[DFT-r2SCAN] CoSi3 on amorphous ZrO2 (remark: a learned potential made the glass; this method failed a lab check: effective work function on HfO₂): effective workfunction Φ_eff = 3.931 eV
[DFT-r2SCAN] crystalline Ru on amorphous HfO2 with 2 O/nm² between them (remark: a learned potential made the glass; this method failed its lab check): effective workfunction Φ_eff = 4.596 eV
[DFT-r2SCAN] a-HfO2 covered by crystalline Al3W (remark: a learned potential made the glass; this method failed its lab check): effective workfunction Φ_eff = 3.786 eV
[DFT-r2SCAN] a-ZrO2 covered by AlMo (remark: a learned potential made the glass; this method failed a lab check: effective work function on HfO₂): effective workfunction Φ_eff = 3.771 eV
[DFT-r2SCAN] PtZr on amorphous HfO2 (remark: a learned potential made the glass; this method failed a lab check: effective work function on HfO₂): effective workfunction Φ_eff = 3.655 eV
[DFT-r2SCAN] a-HfO2 covered by crystalline PtW, with 2 interfacial O atoms per nm² (remark: a learned potential made the glass; this method failed its lab check): effective workfunction Φ_eff = 4.663 eV
[DFT-r2SCAN] a-Al2O3 covered by crystalline W3AlN4, with 2 interfacial O atoms per nm² (remark: a learned potential made the glass; this method failed its lab check): effective workfunction Φ_eff = 4.772 eV
[DFT-r2SCAN] a-ZrO2 covered by crystalline Ru3Pt (remark: a learned potential made the glass; this method failed its lab check): effective workfunction Φ_eff = 4.857 eV